formula, space group, case, theory, remark, result
InAl5N6, Cm, "Mg on the Al site (MgAl) (site 5 of 5), 1 in 15", DFT-PBE, -, net μ_spin per cell 0.924 μ_B; maximum spin magnetic moment on a single atom 0.106 μ_B
InAlN2, R3m, "neutral Al vacancy, 28-atom cell", DFT-PBE, -, net μ_spin per cell 3 μ_B; maximum spin magnetic moment on a single atom 0.447 μ_B
GaAlN2, P3m1, "neutral native Ga interstitial (Ga(i)), 36-atom cell", DFT (LDA), -, net μ_spin per cell 1 μ_B; maximum spin magnetic moment on a single atom 0.217 μ_B
CdZn3O4, P3m1, "P on the O site (PO) (site 3 of 8), 1 in 24", DFT-PBE, -, net μ_spin per cell 1.081 μ_B; maximum spin magnetic moment on a single atom 0.272 μ_B
rhombohedral CrCl3, R-3, "Co on the Cr site (CoCr), 1 in 8", rVV10, -, net μ_spin per cell 3 μ_B; maximum spin magnetic moment on a single atom 2.581 μ_B
2H-WSe2, P63/mmc, "neutral W vacancy, 24-atom cell", rev-vdW-DF2, doubtful, net μ_spin per cell 0.384 μ_B; maximum spin magnetic moment on a single atom 0.049 μ_B
ZnGaAlO4, Imma, "Li substituting for Zn, 1 in 4", DFT (LDA), -, net μ_spin per cell 0.976 μ_B; maximum spin magnetic moment on a single atom 0.106 μ_B
MgGdGa, P-62m, "Si substituting for Ga (next to 6 Gd and 3 Mg), 16.7% Si", DFT-r2SCAN, -, net μ_spin per cell 43.12 μ_B; maximum spin magnetic moment on a single atom 7.116 μ_B
HfTiO4, Pmc21, "neutral Hf monovacancy (VHf), 24-atom cell", DFT (LDA), -, net μ_spin per cell 2 μ_B; maximum spin magnetic moment on a single atom 0.597 μ_B
alpha-CdSO4, -, "Ag on the Cd site (AgCd), 1 in 4", DFT-r2SCAN, doubtful, net μ_spin per cell 0.333 μ_B; maximum spin magnetic moment on a single atom 0.168 μ_B
CdZnTe2, R3m, "neutral Cd on the Te site (CdTe) (next to 1 Cd and 3 Zn), 28-atom cell", PBEsol+D3(BJ), "doubtful: a missing or small moment may come from starting with too little spin, or none", net μ_spin per cell 0.000 μ_B; maximum spin magnetic moment on a single atom 0.000 μ_B
Ba3Ti2SnO9, Cmm2, "N on the O site (NO) (next to 2 Sn), 11.1% N", TPSS, -, net μ_spin per cell 1 μ_B; maximum spin magnetic moment on a single atom 0.544 μ_B
MgCdSSe, P3m1, "neutral Cd monovacancy (VCd), 36-atom cell", rev-vdW-DF2, "doubtful: the moment doesn't fit the electron count, so bands are partly filled on this k-mesh", net μ_spin per cell 0.815 μ_B; maximum spin magnetic moment on a single atom 0.108 μ_B
SnS2, I41/amd, "N on the S site (NS), 1 in 16", DFT-r2SCAN, -, net μ_spin per cell 0.998 μ_B
calcite-type NiCO3, -, "N on the O site (NO), 16.7% N", DFT-PBE, not the ground state, net μ_spin per cell 3 μ_B; maximum spin magnetic moment on a single atom 1.289 μ_B
Sb2AsPO10, C2, "Mo on the Sb site (MoSb), 1 in 4", DFT-PBE, -, net μ_spin per cell 1 μ_B; maximum spin magnetic moment on a single atom 0.786 μ_B